Simulation summary

CaMgZn2Se4 (Amm2) by DD-RSH-CAM => calculated bandgap 3.30 eV
ordered Hf0.75Ti0.25Se2 (P2/m) by r2SCAN-L (remark: doubtful: it includes the strain energy of another functional's geometry) => formation energy per atom -1.42 eV per atom
ScCo4Al8 (I4/mmm) by DFT-HSE06 => electronic density of states near the Fermi level (within about 0.4 eV) 0.383 states/eV per atom
Ca2N2I (C2/c) by DFT-PBEsol => electronic density of states near the Fermi level (within about 0.2 eV) 0.407 states/eV per atom
cattierite (CoS2) by DFT-PBEsol => length of lattice vector a 5.397 Å, density 5.199 g/cm³, mean NN distance 2.206 Å, shortest nearest-neighbor distance 2.183 Å [measured: a = 5.534 Å (pyrite), density = 4.8 g/cm³ (cattierite)]
Na2CaZn2O4 (C2/m) by DFT-HSE06 => calculated max. energy gap near E_F 3.421 eV, calculated highest occupied to lowest unoccupied eigenvalue gap 3.421 eV
D0c Pt3Al, Ni_Al defect, Ni doping level: 12.5% by AM05 => electronic density of states near the Fermi level (within about 0.4 eV) 0.814 states/eV per atom
Ca2Au3InAl4 (P-4m2), In_Ca⁰ defect, 30 atoms/cell by HSE12s => electronic density of states near the Fermi level (within about 0.4 eV) 0.353 states/eV per atom
Sr4SnO6 (R-3c) by MACE-MPA-0 (machine-learned potential) => bulk modulus 89 GPa
GeS2 (P42/nmc), Rh substituting for Ge, 1 in 8 by MACE-MPA-0 (machine-learned potential) (remark: doubtful: it includes the strain energy of another functional's geometry) => substitution energy E_sub 1.81 eV
cubic BN, Ga_B defect, 1 of 27 replaced by PBEsol+D3 (remark: doubtful: it includes the strain energy of another functional's geometry) => substitution energy E_sub 5.16 eV
Mg2FeTaO6 (R3) by DFT-HSE06 (remark: not the ground state) => calculated max. energy gap near E_F 3.780 eV, calculated highest occupied to lowest unoccupied eigenvalue gap 3.780 eV, largest local magnetic moment (spin contribution) 4.128 μB
Mn2NiO8, Fe_Mn defect in a sheet, 1 of 6 replaced by r2SCAN+rVV10 => substitution energy E_sub 2.81 eV
L12 Au3Cu, Mo_Au defect, 1 of 24 replaced by DFT-PBEsol => substitution energy E_sub 1.55 eV
CoPdCuSn (P3m1), Al_Co defect, 1 of 9 replaced by DFT-PBEsol (remark: doubtful) => substitution energy E_sub -1.15 eV
orthorhombic SiP2 (Pnma), two-dimensional structure, number of layers: 3 by PBEsol+D3(BJ) => electron affinity 4.33 eV